Within HSE, monoclinic In$_{2}$CuTe$_{3}$I [Cm] is found to have a calculated direct band gap of 1.33 eV.
chalcopyrite AlCuSe$_{2}$ was studied in HSE, where its calculated direct band gap equals 2.28 eV. In experiments on it, the band gap is 2.6 eV.
Within HSE, monoclinic In$_{2}$AgTe$_{3}$I [Cm] is found to have a calculated direct band gap of 1.27 eV.
K2PtCl6-type ZrRb$_{2}$Cl$_{6}$ was studied in HSE, where its calculated direct band gap equals 4.84 eV.
chalcopyrite AlAgS$_{2}$ was studied in HSE, where its calculated direct band gap equals 3.16 eV. Measurements on it find a band gap of 3.13 eV (chalcopyrite).
rhombohedral BiCa$_{2}$I [R$\bar{3}$m] was studied in HSE, where its calculated direct band gap equals 1.69 eV.